Computed values

1. InGaZnO4 with an amorphous structure, O atom (bonded to 2 Ga and 1 Zn; to 1 In, 2 Ga and 1 Zn without the defect; 3.03 Å from the defect) at an O vacancy holding two H (charge +2; as one H on metal and a hydroxyl; the missing O was bonded to 2 In and 1 Zn; nearest metals In at 2.0 Å, In at 2.3 Å, Zn at 2.7 Å, Ga at 3.4 Å and Ga at 3.6 Å): LAK on r2SCAN geometries (remark: such values missed their lab check; a learned potential made the glass; the structure isn't a minimum in HSE06) ¹⁷O C_Q 4.35 MHz